First-principles data

Compound; Space group; Case; Functional; Remark; Result
orthorhombic MnRe3Al2 intermetallic; Amm2, no. 38; -; r²SCAN; -; Re–neighbour distance averaged over the 8 closest atoms 2.599 Å
hexagonal scandium cobalt carbide ScCo2C; P6222, no. 180; neutral C vacancy (V_{C}), 36 atoms per supercell; r²SCAN; doubtful; "average nearest-neighbor outward relaxation at the defect site -0.217 Å; largest host-atom relaxation distance 0.252 Å"
monoclinic hafnium zirconium nitride Hf3Zr2N4; C2/m, no. 12; -; HSE; -; computed band-gap energy 0.00 eV
tetragonal lanthanum gallium antimonide La2GaSb4; P-4m2, no. 115; neutral B interstitial (B_{i}), 28 atoms per supercell; r²SCAN; -; largest host-atom relaxation distance 0.388 Å
orthorhombic gallium aluminum antimonide Ga2AlSb3; Pmm2, no. 25; Mg incorporated on the Ga sublattice (Mg_{Ga}) (site 2 of 3), doped with 6.25% magnesium; GGA-PBEsol; -; "computed largest eigenvalue gap in the neighborhood of the Fermi level 0.287 eV; computed ε(lowest unoccupied) − ε(highest occupied) 0.000 eV"
trigonal MgLaRu intermetallic; P31m, no. 157; Ni incorporated on the Ru sublattice (Ni_{Ru}) (next to 3 La and 6 Mg), 1 in every 9 substituted; MS-B86bl; -; average DOS within approximately ±0.4 eV of the Fermi level 0.569 states/eV per atom
orthorhombic Y6PtZn5 intermetallic; Cmmm, no. 65; (010) face, 22.3 Å slab; GGA-PBEsol; -; surface energy σ 1.21 J/m^2
monoclinic gold silver antimonide Au4Ag7Sb; C2/m, no. 12; -; LDA; -; computed band-gap energy 0.00 eV
orthorhombic TaMo5Pt10 intermetallic; Immm, no. 71; -; r²SCAN; -; computed band-gap energy 0.00 eV
rhombohedral AlCdSbS; R3m, no. 160; -; r²SCAN; -; ΔE_f -0.59 eV/atom
In2SeS; P1; -; rev-vdW-DF2; -; V/N 25.3 Å3/atom
tetragonal Pt2CuAl intermetallic; I4/mmm, no. 139; (100) face, 6.0 Å slab; LDA; doubtful: it includes the strain energy of another functional's geometry; surface energy σ 2.26 J/m^2
monoclinic Mo2AsS2; P21/m, no. 11; -; HISS; -; average DOS within approximately ±0.2 eV of the Fermi level 0.203 states/eV per atom
β-molybdenum disilicide; -; -; rSCAN; -; median photon energy hν for optical transitions 3.238 eV
Sr2CuSi2O7; P-421m; -; TASK; -; largest on-site spin moment 0.711 μ_B
rhombohedral manganese palladium sulfide MnPdS2(11-20) surface; R-3m, no. 166; 9.3 Å slab; r²SCAN; -; "nearest-neighbor distance averaged over all atoms 2.302 Å; film thickness t from the outermost nuclear positions 8.426 Å; shortest interatomic distance d_min 2.257 Å"